Computed values

| compound | symmetry | functional | density of states at the Fermi energy [per eV per atom] |
|---|---|---|---|
| EuGdMg$_2$ | P4/mmm, #123 | r²SCAN | 0.92 |
| AgCoSe2 | P21/m | r²SCAN | 0.037 |
| Rb$_2$PdSnBr$_6$ | Fm-3m, #225 | r2SCAN+rVV10 | 0.19 |
| PrAuPb | P6$_3$/mmc, #194 | r²SCAN | 0.30 |